DFT results

Q: What does B3LYP-D4/C-PCM give for the transition state in the aqueous oxidation of the Si-B bond of SiH2(OH)-BH3⁻ (a cluster model of boron-doped silicon) by peracetic acid (3 further explicit waters, etchant at 1 mol/L, one-step oxidation; at this point: Si-O forms, B-O forms, Si-B breaks and O-O breaks)?
A: The Si–B(leaving group) distance is 2.055 Å, the imaginary frequency (absolute value) is 585 1/cm, the length of the forming Si–O bond is 2.320 Å and the ∠(forming bond, bond to LG) is 72 deg.

Q: What does B3LYP-D4/C-PCM give for the second transition state in the aqueous cleavage of the Si-B bond of Si(OH)3-BH3⁻ (a cluster model of boron-doped silicon) by OH⁻ (3 further explicit waters, etchant at 1 mol/L, dissociative path; at this point: Si-O forms) (remark: continuum solvation is poor at so high a charge)?
A: The Si–B(leaving group) distance is 2.926 Å, the imaginary frequency (absolute value) is 182 1/cm, the length of the forming Si–O bond is 2.473 Å and the ∠(forming bond, bond to LG) is 160 deg.

Task: estimate the B3LYP-D4/C-PCM result for aqueous Si(OH)3-BH3⁻ (before any attack on the bond shown by the dash).
Answer: Si–B(leaving group) distance 1.974 Å